hexagonal Zr (space group P63/mmc), in tension along [2-1-10], other stresses relaxed by RPBE → σ_true at 1% tensile strain 0.93 GPa, σ_true at 2.5% tensile strain 2.25 GPa, σ_true at 3.8% tensile strain 2.96 GPa, σ_true at 4.4% tensile strain 3.13 GPa, σ_true at 5% tensile strain 3.18 GPa, σ_true at 5.6% tensile strain 3.10 GPa
cubic NbN (space group Fm-3m), in uniaxial strain normal to (100), lateral lattice held by r2SCAN meta-GGA (remark: in r2SCAN the structure is unstable, or nearly so, even before it's strained) → σ_true at 1.2% tensile strain 7.66 GPa, σ_true at 3% tensile strain 16.8 GPa, σ_true at 6% tensile strain 27.1 GPa, σ_true at 9% tensile strain 32.4 GPa, σ_true at 12% tensile strain 34.9 GPa, σ_true at 15% tensile strain 35.2 GPa
hexagonal MoP (space group P-6m2), WC-type structure, in tension along [0001], other stresses relaxed by DFT (PBEsol) (remark: past the first instability in r2SCAN) → σ_true at 17.5% tensile strain 34.2 GPa, σ_true at 20% tensile strain 36.5 GPa, σ_true at 22.5% tensile strain 39.1 GPa, σ_true at 25% tensile strain 42.1 GPa, σ_true at 27.5% tensile strain 44.5 GPa, σ_true at 30% tensile strain 47.4 GPa
InP (space group F-43m), ordered alloy with Mg substituting for 1 of 8 In atoms, neutral In7MgP8 cell of symmetry F-43m, in tension along [111], other stresses relaxed by r2SCAN meta-GGA → σ_true at 15% tensile strain 12.0 GPa, σ_true at 16.6% tensile strain 12.3 GPa, σ_true at 17.5% tensile strain 12.2 GPa, σ_true at 18.1% tensile strain 12.0 GPa, σ_true at 18.8% tensile strain 11.0 GPa, σ_true at 20% tensile strain 7.87 GPa